First-principles data

| Formula | Space group | System | Functional | Closest S-Rh contact [Å] | Closest S-Al contact [Å] | Distance from S to the nearest ideal Al lattice site (vacant) [Å] |
|---|---|---|---|---|---|---|
| rhodium aluminide | Pm-3m, cubic | bound S–vacancy pair, with the vacancy on the Al site,, S next to 8 Rh and 5 Al | DFT (r2SCAN) | 2.39 | 2.65 | 0.38 |